Calculated properties

Ba2 Pd2 Zn1 in C2/c
functional: r2SCAN
closest Pd–Zn contact distance: 2.66 Å
closest Ba–Pd contact distance: 3.21 Å